DFT results

- mono-F-terminated Si(100)-(2×1) (one F bonded to each dimer atom), etch step F2(g) → F (on a further Si and a further Si) + F (on a further Si), with the surface's Si-Si parted (the first reaction of F2 near the Ge-Si back bond of (*Si)GeF3; once the site has reacted with 2 F2; Ge in place of the reacting Si atom), cell area 1.18 nm²: r²SCAN+rVV10 (remark: the saddle may be that of another motion) zero-point correction to the activation barrier from the adsorbed state 0.00 eV, ZPE correction to E_TS (referenced to separated reactants) 0.02 eV
- OH-terminated α-cristobalite SiO2(101), 4.9 single SiOH/nm², reaction O-SiMe3* + OH → O-SiMe2(OH)* + Me (ligand's substitution by a radical; following O-H* + SiMe3(NMe2) → O-SiMe3* + HNMe2; the grafted Si is bonded to one O of the surface), surface supercell of 1.63 nm²: r²SCAN+rVV10 (remark: other bonds change too) zero-point correction to the activation barrier (from an intermediate) 0.09 eV, zero-point vibrational energy (ZPVE) correction to the TS energy, relative to the separated reactants 0.09 eV, ZPE contribution to the overall reaction energy, with reactants and products both at infinite separation -0.02 eV